DFT results

formula	case	method	remark	result
HfO2 in the tetragonal P42/nmc structure with Lu replacing 6.25% of the cations, charge-balanced by vacancies on 1.56% of the O sites	clamped to the polar phase's (001) plane at -2% biaxial strain, in its own lowest orientation, one quasi-random Hf30Lu2O63 cell	r2SCAN+rVV10	-	average QTAIM atomic charge of Lu 2.23 e; average QTAIM atomic charge of Hf 2.73 e; average QTAIM atomic charge of O -1.37 e
hydroxylated monoclinic HfO2(-111), with 2.3 terminal OH, 2.3 bridging OH and 2.3 H2O per nm²	F atom (in C4F5; bonded to C; F-C 1.36 Å; one of 3 alike) of reacted hexafluorobutadiene (split into F (on Hf) and C4F5 (on O)), coverage 0.76 per nm²	r2SCAN on r2SCAN+rVV10 geometries	other products may be lower	Bader charge on F in the ground state -0.65 e; net Bader charge of the core-ionized fluorine atom, core-hole charge included 0.06 e; adsorbate Bader electron gain in the core-hole state (overstates charge transfer) 0.15; initial-state F 1s CLS range over like atoms (max − min) 0.49 eV